DFT results

Formula & Symmetry & Functional & Remark & Formation enthalpy [eV atom⁻¹] \\
\hline
cubic FeRhCoSi & F-43m & DFT-PBEsol & - & -0.37 \\
tetragonal Ta$_{2}$W$_{2}$Re & I4mm & AM05 & doubtful: it includes the strain energy of another functional's geometry & -0.17 \\
monoclinic InAl$_{2}$AsPSb & C2 & PET-MAD-S 1.6 (machine-learned potential) & - & -0.42 \\
Sc2InGaO6 & P-3m1 & MACE-MPA-0+D3(BJ) (machine-learned potential) & - & -2.70 \\